formula; symmetry; method; remark; formation energy [eV/atom]
LaScOS2; P4/nmm; r²SCAN; -; -2.78
Sn4Si2TeSe; P-6m2; GGA-PBEsol; -; -0.01
Hg5 Se5 Te1 Zn1; P3; PET-MAD-S 1.6 (machine-learned potential); -; -0.33
Cu1 Ni2 Sn1; P4/mmm; PET-OMat-S (machine-learned potential); -; -0.12
Ag1 Cr1 Pd2; P4/mmm; PET-OMat-S (machine-learned potential); -; 0.00
Al1 Nb1 Ru2; P4/mmm; GGA-PBEsol; -; -0.56
Bi3 O9 Ru1 Ti2; P-3m1; GGA-PBEsol; -; -1.71
Al15 La3 O37 Si5; Cc; r²SCAN; doubtful: the cell isn't fully relaxed; -3.17
Sc4Ru; R-3m; SevenNet-0 (machine-learned potential); -; -0.30
Ag2 Ba1 Pb1 S1 Se3; Cm; MACE-MPA-0 (machine-learned potential); -; -0.62
Bi1 Hg1 P1 Sr2; P21/m; LDA; -; -0.89
ordered Pt5Al0.5Ga0.5As; I4/mmm; HSE06; -; -0.63
Bi2 Cu1 Li1 Se4; P2/m; r²SCAN; -; -0.51
As1 Ga4 Te3; Cmmm; OFR2; doubtful: it includes the strain energy of another functional's geometry; -0.18
ordered Hg0.25Cd0.75Se0.5Te0.5; P3m1; WC; -; -0.39
Cd2 Hg5 S7; R3m; r²SCAN; -; -0.36
Fe3Pt2; I4/mmm; WC; doubtful: it includes the strain energy of another functional's geometry; -0.09
C14H14Cl2N2OZn; P-1; r2SCAN+D4; doubtful: it includes the strain energy of another functional's geometry; -0.25
Ca1 N3 Ru1; Cmcm; RPA@r2SCAN; -; 0.04
Fe5 Mn2 Ti1; I4/mmm; r2SCAN+rVV10; doubtful: it includes the strain energy of another functional's geometry; 0.06
Au4 Bi1 In2 Sb1; Fmmm; HSE06; doubtful: it includes the strain energy of another functional's geometry; -0.06
Al2 Co3 Cu3 Ni2; Pm; MACE-MPA-0 (machine-learned potential); -; 0.04
In3AlN2P2; Pmm2; PET-OMAD-S (machine-learned potential); -; -0.15
ordered Hf1.5Zr0.5Sb2O; Amm2; MACE-MPA-0 (machine-learned potential); -; -1.03
Cs5LiSbAs; R3m; HSE06; -; -0.42
F6 Sr1 V1; R-3m; HSE06; -; -3.50
ordered AlSeBr0.25Cl0.25I0.5; P1; PBEsol+D3(BJ); doubtful: it includes the strain energy of another functional's geometry; -1.04
Pt2NiPdSe8; P-1; r²SCAN; doubtful: it includes the strain energy of another functional's geometry; -0.37
Al1 La2 O6 Sc1; C2/m; SevenNet-l3i5 (machine-learned potential); -; -3.40
Na1 O4 Tl1 Zn3; Cm; MACE-MPA-0 (machine-learned potential); -; -1.36
Pt2 S2 Se4 Ti1; P-3m1; TPSS; doubtful: it includes the strain energy of another functional's geometry; -0.63
ScPt5Sb; P4/mmm; MACE-MPA-0 (machine-learned potential); -; -0.76